[ωB97X-D3(BJ)] intermediate in the gas-phase ligand metathesis Mo(CH2CHCH2)4 + AlCl3 → Mo(CH2CHCH2)3Cl + Al(CH2CHCH2)Cl2, on the singlet surface, new bonds made with the old ones still present: separation of the aluminum and carbon atoms between which the reaction forms a bond = 1.98 Å, Al-C Mayer bond order (bond formed by the reaction) = 0.97
[ωB97X-D3(BJ)] precursor complex in the gas-phase ligand metathesis of Al(CH3)2Cl with SnCl4 giving Al(CH3)Cl2 and Sn(CH3)Cl3, multiplicity = 1: Al–C separation for the bond that undergoes scission in the reaction = 1.94 Å, MBO of the Al–C bond that breaks in the reaction = 1.14, Sn–Cl separation for the bond that undergoes scission in the reaction = 2.41 Å, MBO of the Sn–Cl bond that breaks in the reaction = 0.70, separation of the aluminum and chlorine atoms between which the reaction forms a bond = 2.38 Å, Al-Cl Mayer bond order (bond formed by the reaction) = 0.50
[ωB97X-D3(BJ)] precursor complex in the gas-phase ligand metathesis of SnH2(CH3)2 with AlH3 giving SnH3(CH3) and AlH2(CH3), multiplicity = 1: separation of the aluminum and carbon atoms between which the reaction forms a bond = 3.64 Å, Al-C Mayer bond order (bond formed by the reaction) = 0.00
[ωB97X-D3(BJ)] precursor complex in the gas-phase ligand metathesis of GaH2(CH3) with AlH3 giving GaH3 and AlH2(CH3), multiplicity = 1: separation of the aluminum and carbon atoms between which the reaction forms a bond = 3.84 Å, Al-C Mayer bond order (bond formed by the reaction) = 0.00
[ωB97X-D3(BJ)] precursor complex in the gas-phase ligand metathesis of Al(C2H5)(CH3)2 with Zn(C2H5)2 giving Al(C2H5)2(CH3) and Zn(C2H5)(CH3), multiplicity = 1: Al–C separation for the bond that undergoes scission in the reaction = 2.00 Å, MBO of the Al–C bond that breaks in the reaction = 0.97, Zn–C separation for the bond that undergoes scission in the reaction = 2.06 Å, MBO of the Zn–C bond that breaks in the reaction = 0.73, separation of the aluminum and carbon atoms between which the reaction forms a bond = 2.29 Å, Al-C Mayer bond order (bond formed by the reaction) = 0.32
[ωB97X-D3(BJ)] intermediate of the gas-phase ligand exchange Al(C2H5)2(CH3) + Al(CH3)3 → Al(C2H5)(CH3)2 + Al(C2H5)(CH3)2, on the singlet surface, new bonds made with the old ones still present: Al-C distance (shorter bond that the reaction breaks) = 2.13 Å, Al-C Mayer bond order (shorter bond that the reaction breaks) = 0.57, Al-C distance (longer bond that the reaction breaks) = 2.14 Å, Al-C Mayer bond order (longer bond that the reaction breaks) = 0.56, Al···C separation for the shorter bond made in the reaction = 2.13 Å, Mayer bond order of the shorter Al-C bond formed in the reaction = 0.62
[ωB97X-D3(BJ)] TS of the gas-phase protonolysis AlH(CH3)2 + (CH3)3CNH2 → AlH((CH3)3CNH)(CH3) + CH4, singlet reaction channel: length of the breaking Al–C bond = 2.17 Å, Mayer bond order of the breaking Al–C bond = 0.59, length of the breaking H–N bond = 1.36 Å, Mayer bond order of the breaking H–N bond = 0.36, r(Al–N) for the bond being formed = 1.91 Å, Mayer bond index for the forming Al-N bond = 0.69
[ωB97X-D3(BJ)] reactant complex of the gas-phase ligand exchange Ir(EtCp)(CO)2 + AlCl3 → IrCl(CO)2 + Al(EtCp)Cl2, multiplicity = 1: separation of the aluminum and carbon atoms between which the reaction forms a bond = 3.15 Å, Al-C Mayer bond order (bond formed by the reaction) = 0.07